Q: What does PBEsol give for the band of the Hf-N stretch of NH bonded to C and Hf (one mode per cell) at the reacting site after the step O-HfCl3* + MeNH2 → O-HfCl2(NHMe)* + HCl (earlier: HfCl4 binds at O-H and loses Cl as HCl) on SiO₂(101) (α-cristobalite, 4.9 single silanols/nm²) (1.6 nm² surface cell) (remark: such values missed their lab check in r2SCAN+rVV10; another conformer than in r2SCAN+rVV10; the product may have lower forms; less sure, as it couples to atoms that were held)?
A: The harmonic wavenumber is 464 cm-1.

Q: What does r²SCAN+rVV10 give for the band of the bend of OH bonded to Si (2 modes per cell) at the reacting site before the step O-H* + SiMe3(NMe2) → O-SiMe3* + HNMe2 on (0001) face of beta-Si₃N₄ carrying 6.0 OH sites and 6.0 NH sites per nm² (1.5 nm² surface cell) (remark: such values missed their lab check in r2SCAN+rVV10)?
A: The harmonic wavenumber (intensity-weighted mean) is 990 cm-1 and the harmonic wavenumber with D in place of H is 755 cm-1.

Task: estimate the r²SCAN result for Be at the Al position next to O at the As position in zinc-blende AlAs (charge 0, C3v symmetry, local vibrational mode: the 7th highest of 7, 2-fold degenerate, in a phonon gap) (remark: its lab check passed, but had no case like this).
Answer: harmonic wavenumber 246 cm-1 and harmonic wavenumber (¹⁸O in place of ¹⁶O at the defect's O) 244 cm-1

Task: estimate the rev-vdW-DF2 result for the band of the Mo-Cl stretch of Cl bonded to Mo (one mode per cell) at the reacting site after the step O-H* + MoO2Cl2 → O-MoO2Cl* + HCl on hydroxylated m-HfO₂(001) with 7.6 bridging OH/nm² (1.1 nm² surface cell) (remark: such values missed their lab check in r2SCAN+rVV10; the product may have lower forms; less sure, as it couples to atoms that were held).
Answer: harmonic wavenumber 313 cm-1

Q: What does PBEsol give for the band of the bend of CH bonded to two C and Hf (mixed with the C-C stretch of CH bonded to two C and Hf; the 2nd highest in wavenumber of 6 such; 3 modes per cell) at the reacting site after the step Si-H* + Hf(MeCp)2Me(OMe) → Si-Hf(MeCp)2(OMe)* + CH4 on hydrogen-terminated silicon (100)-(2×1) with one hydrogen atom at each end of every dimer (1.2 nm² surface cell) (remark: the product may have lower forms)?
A: The harmonic wavenumber (intensity-weighted mean) is 1208 cm-1.

Task: estimate the PBEsol result for the band of the Al-Mo stretch of Mo bonded to four Al and four Cl (mixed with the motion of the slab's own bonds; Al-Cl stretch of Cl bonded to Al and Mo; one mode per cell) at the reacting site after the step MoCl5 → MoCl4* + Cl* on bare Al(111) (1.1 nm² cell) (remark: such values missed their lab check in r2SCAN+rVV10; the product may have lower forms).
Answer: harmonic wavenumber 342 cm-1

Q: What does r²SCAN+rVV10 give for the band of the C-C stretch of CH bonded to two C and two Ru (mixed with the Ru-C stretch of C bonded to two C and four Ru; bend of CH bonded to two C and two Ru; the lower in wavenumber of 2 such; one mode per cell) at the reacting site after the step RuCp2 → C10H9Ru* + H* (RuCp2 dissociates at a C-H bond of a ring) on clean (0001) surface of ruthenium (1.0 nm² surface cell) (remark: such values missed their lab check in r2SCAN+rVV10; the product may have lower forms)?
A: The harmonic wavenumber is 940 cm-1.

Task: estimate the PBEsol result for As on Ge's site next to interstitial H in diamond-cubic Ge [Fd-3m] (at the measured lattice, charge 0, C3v symmetry, local vibrational mode: the 2nd highest of 2, a bend or wag of H across its bond to Ge, 2-fold degenerate) (remark: the cell may be too small).
Answer: harmonic wavenumber (64-site cell, one k-point) 661 cm-1

Task: estimate the rev-vdW-DF2 result for the band of the Ga-O stretch of OH bonded to Ga and W (mixed with the antisymmetric W-F stretch of F bonded to W; Ga-F stretch of F bonded to Ga and W; one mode per cell) at the reacting site before the step O-WF5* + H2O → O-WF4(OH)* + HF (earlier: WF6 binds at O-H and loses F as HF) on a-InGaZnO₄ terminated by OH at an areal density of 6.9 nm⁻² (1.2 nm² surface cell) (remark: such values missed their lab check in r2SCAN+rVV10; one small patch, and a learned potential made the glass).
Answer: harmonic wavenumber 557 cm-1

Q: What does rev-vdW-DF2 give for the band of the rock of CH2 bonded to C and Ru (mixed with the rock of CH3 bonded to C; the lower in wavenumber of 2 such; one mode per cell) at the reacting site after the step Ru(dmbd)(CO)3 → Ru(dmbd)(CO)2* + CO* (dmbd = 2,3-dimethylbutadiene) on clean (110) surface of molybdenum (1.1 nm² surface cell) (remark: such values missed their lab check in r2SCAN+rVV10; the product may have lower forms)?
A: The harmonic wavenumber is 968 cm-1.

Task: estimate the r²SCAN+rVV10 result for the band of the antisymmetric C-H stretch of CH3 bonded to C (2 modes per cell) at the reacting site after the step Ru(EtCp)2 → C14H17Ru* + H* (Ru(EtCp)2 dissociates at a C-H bond of an ethyl's CH3) on O/Ir(111) at θ = 1/4 ML, fcc hollow sites, (2×2) (1.0 nm² surface cell) (remark: such values missed their lab check in r2SCAN+rVV10; the product may have lower forms).
Answer: harmonic wavenumber (intensity-weighted mean) 3083 cm-1, anharmonic wavenumber (Morse estimate) 2954 cm-1 and harmonic wavenumber with D in place of H 2283 cm-1

Task: estimate the r²SCAN result for In on Ga's site next to Li on Ga's site in wurtzite GaN [P63mc] (charge -2, Cs symmetry, local vibrational mode: the 7th highest of 9, in a phonon gap) (remark: its lab check passed, but had no case like this).
Answer: harmonic wavenumber 426 cm-1, harmonic wavenumber (⁶Li in place of ⁷Li at the defect's Li) 435 cm-1 and harmonic wavenumber (¹⁵N in place of ¹⁴N at an N 2.03 Å from the defect's Li) 423 cm-1